First-principles data

| Crystal | System | Method | Remark | Result |
|---|---|---|---|---|
| 3C-SiC | bismuth atom occupying a silicon lattice site (Bi_Si), in the q = +1 charge state | r2SCAN + T-matrix | not checked against measurements; the defect's scattering is probably a little low; a weak resonance can come from the cell's size | resonant phonon-scattering frequency 3.5 THz |
| clean m-ZrO2(-111) | top Zr atom (originally bonded to 6 O) carrying 4 CF3COO (the surface has 4 H on its O atoms), 1.33 nm² surface cell | r2SCAN+rVV10 | a state may be metastable | Bader charge of the Zr atom 2.74 e; total Bader charge of the ligands -3.09 e; outward displacement of the Zr atom 0.28 Å; length of the Zr atom's shortest bond to the surface 2.07 Å; number of the Zr atom's remaining bonds to the surface 5 |